Compound, Space group, System, Theory, Remark, RPBE Ead(CO) [eV]
Np2IrZnGe2 (011) surface, #26, -, RPBE, relaxed again to a c axis 10% shorter than its try's, -1.482
HfVGe (001) surface, #139, -, RPBE, -, -1.449
Pd5Cu2Sb, I4/mmm, (114) surface, RPBE, -, -1.26
Zr3GeN (130) surface, #63, -, RPBE, -, -2.075
BeZnGe2As4 (102) surface, #121, -, RPBE, -, -0.58
Ta4Nb2C5, C2/m, (10-1) surface, RPBE, -, -1.571
Ti3Rh2Cd3 (10-10) surface, #189, -, RPBE, -, -1.95
LiIrAl2 (111) surface, #225, -, RPBE, -, -0.953
Ta5Mo3, #123, -, RPBE, -, -1.902
SrRh6B4 (10-10) surface, #191, -, RPBE, -, -2.03
SrPd6Cu6 (010) surface, #71, -, RPBE, -, -1.15
HfTaC2, R-3m, (10-14) surface, RPBE, -, -0.538